(02-27)-oriented rhombohedral HfTi4Mn2 surface (R-3m, No. 166) | DFT-r2SCAN | work function: 3.58 eV